r2SCAN+rVV10 shifted to the HSE06 gap gives monoclinic Cd1 Cl6 Mg2 in #12 a refractive index at 589 nm (at 37° from a) of 1.75, a refractive index at 589 nm (along b) of 1.78 and a refractive index at 589 nm (at 48° from c) of 1.79. r2SCAN with spin–orbit coupling gives tetragonal Cs4 Hf1 S4 in #121 a valence spin splitting of 7 meV, a conduction spin splitting of 5 meV and a conduction spin splitting coefficient α of 0.12 eV Å. r2SCAN+rVV10 gives tetragonal Ag1 Ba1 Cl1 Te1 in #129 an electrons per atom (filled shells, Te 5p) of 5.1, a band centre from the valence band top (filled shells, Te 5p) of -2.09 eV, an electrons per atom (filled shells, Cl 3p) of 5.8 and a band centre from the valence band top (filled shells, Cl 3p) of -3.53 eV. r²SCAN gives orthorhombic K$_{2}$C$_{3}$O$_{3}$N$_{3}$H (dipotassium hydrogen cyanurate) in #63 an electron density of states mass of 6.2 m_e, an effective density of conduction states at 300 K of 3.8e+20 per cm³, a distance to the next conduction band of 0.22 eV, a hole mass of 9.5 m_e, a hole density of states mass of 11 m_e and an effective density of valence states at 300 K of 9.8e+20 per cm³.